First-principles data

V6RhGa (Pm-3, #200), silver on the rhodium site, 1/4 substitution; r2SCAN meta-GGA; a: 4.761 angstrom; mean dopant-site bond length (CN = 12): 2.705 angstrom; change in average atomic volume: 0.919 %
Rb3Na2AuSb2 (R-3m, #166), silicon on the antimony site, 1/8 substitution; r2SCAN meta-GGA; a: 5.798 angstrom; lattice constant c: 28.11 angstrom; mean nearest-neighbor distance dNN of the dopant site: 2.387 angstrom; change in average atomic volume: -0.806 %
SC16 GaAs (Pa-3), C substituting for As, 6.25% C; r2SCAN meta-GGA; a: 6.876 angstrom; mean dopant-site bond length (CN = 4): 2.041 angstrom; change in average atomic volume: -3.745 %
FePd2Zn, (110) film, roughly 8 angstroms thick; DFT (PBEsol); a: 3.914 angstrom; b lattice parameter: 7.037 angstrom; ⟨dNN⟩: 2.560 angstrom; vertical distance between the top and bottom atoms: 6.152 angstrom
Pa3As4 (I-43d, #220); r2SCAN meta-GGA; a: 8.562 angstrom
TiPdNiGa (F-43m, #216); r2SCAN meta-GGA; a: 6.042 angstrom
zircon (ZrSiO4); r2SCAN meta-GGA; a: 6.623 angstrom; lattice constant c: 5.996 angstrom; vs observed: a = 6.6, c = 5.98 Å (zircon, single crystal, high (undamaged) zircon)
Ti8Al3 (C2/m, #12); r2SCAN meta-GGA; a: 9.375 angstrom; b lattice parameter: 3.915 angstrom; lattice constant c: 10.23 angstrom
211 MAX phase Ti2AlC, silver on the aluminum site, 1/8 substitution; r2SCAN meta-GGA; a: 3.053 angstrom; lattice constant c: 13.80 angstrom; mean dopant-site bond length (CN = 12): 2.987 angstrom; change in average atomic volume: 0.466 %
MgSc2In (Fm-3m, #225); r2SCAN meta-GGA; a: 7.096 angstrom
tungsten(VI) oxide (WO3) (P-421m, #113), tin on the tungsten site, 1/8 substitution; r2SCAN meta-GGA; a: 7.650 angstrom; mean dopant-site bond length (CN = 6): 2.015 angstrom
Ti2RuAu (P4/mmm, #123); r2SCAN meta-GGA; a: 3.056 angstrom; lattice constant c: 6.737 angstrom; density: 10.39 g/cm³; ⟨dNN⟩: 2.693 angstrom; shortest interatomic distance: 2.644 angstrom